First-principles data

Formula, Symmetry, Case, Theory, Density of states within about 0.4 eV of the Fermi energy [states/eV per atom]
L12 Ir3Ti, Pm-3m, "In dopant on a Ti site (InTi), sublattice concentration 1/8", DFT (r2SCAN), 0.738
Cu3Ga2Y, P63/mmc, -, SG4, 0.441
MgNiP, P63/mmc, "B substituting for P, 1 in 8", rev-vdW-DF2, 0.439
GaLa5Se4, I4/m, "N dopant on a Se site (NSe), sublattice concentration 1/12", DFT (PBEsol), 0.485